First-principles data

| compound | space group | method | result |
|---|---|---|---|
| CsSnBrF₂ | Cm | r²SCAN+rVV10 | DOS effective mass m_d* of the conduction band 0.72 mₑ; conduction-band effective DOS at 300 K 1.5e+19 cm⁻³; gap to the next-higher conduction band 1.66 eV; m_h* 4.8 mₑ; m_h* (DOS) 11 mₑ; effective density of states at the valence band edge at 300 K 9.4e+20 cm⁻³ |
| NbSeBr | R3m | DFT-r2SCAN | DOS effective mass m_d* of the conduction band 5.3 mₑ; conduction-band effective DOS at 300 K 3.1e+20 cm⁻³; energy of the next same-spin conduction band above the lowest conduction band 0.06 eV; ΔE from CBM to opposite-spin CBM 0.15 eV; m_h* 7.2 mₑ; m_h* (DOS) 8.6 mₑ |
| Cu₂CdI₂Br₂ | P2 | r²SCAN+rVV10 | DOS effective mass m_d* of the conduction band 0.25 mₑ; conduction-band effective DOS at 300 K 3.2e+18 cm⁻³; gap to the next-higher conduction band 1.84 eV; m_h* 1.9 mₑ; m_h* (DOS) 2.8 mₑ; effective density of states at the valence band edge at 300 K 1.2e+20 cm⁻³ |
| Na₄PbGe₂S₆ | C2 | DFT-r2SCAN | DOS effective mass m_d* of the conduction band 0.95 mₑ; conduction-band effective DOS at 300 K 2.3e+19 cm⁻³; gap to the next-higher conduction band 0.78 eV; m_h* 1.1 mₑ; m_h* (DOS) 2.2 mₑ; effective density of states at the valence band edge at 300 K 8.2e+19 cm⁻³ |
| NbVO₄ | I4₁md | r²SCAN+U | DOS effective mass m_d* of the conduction band 6.2 mₑ; conduction-band effective DOS at 300 K 3.9e+20 cm⁻³; energy of the next same-spin conduction band above the lowest conduction band 0.06 eV; ΔE from CBM to opposite-spin CBM 0.45 eV; m_h* 5.3 mₑ; m_h* (DOS) 9.1 mₑ |
| Ba₃GeO₅ | P4/ncc | DFT-r2SCAN | DOS effective mass m_d* of the conduction band 0.44 mₑ; conduction-band effective DOS at 300 K 7.4e+18 cm⁻³; gap to the next-higher conduction band 0.15 eV; m_h* 1.5 mₑ; m_h* (DOS) 9.2 mₑ; effective density of states at the valence band edge at 300 K 7e+20 cm⁻³ |
| Ca₇SeBr₁₂ | R-3 | r²SCAN+rVV10 | DOS effective mass m_d* of the conduction band 2.0 mₑ; conduction-band effective DOS at 300 K 7.2e+19 cm⁻³; gap to the next-higher conduction band 0.27 eV; m_h* 3.3 mₑ; m_h* (DOS) 4.9 mₑ; effective density of states at the valence band edge at 300 K 2.8e+20 cm⁻³ |
| Rb3HoAc2Te6 | C2/m | r²SCAN+rVV10 | DOS effective mass m_d* of the conduction band 1.2 mₑ; conduction-band effective DOS at 300 K 3.3e+19 cm⁻³; gap to the next-higher conduction band 0.19 eV; m_h* 0.79 mₑ; m_h* (DOS) 1.3 mₑ; effective density of states at the valence band edge at 300 K 3.9e+19 cm⁻³ |